Simulation summary

## Ta2IrAl3(10-10) surface (space group P6_3/mmc, No. 194), 13.3 Å thick layer
r2SCAN+D3(BJ)-ATM+SOC results
work function: 4.0 eV

## V3AsN(110) surface (space group Cmcm, No. 63), 11.7 Å thick layer
DFT-PBEsol results
work function: 3.9 eV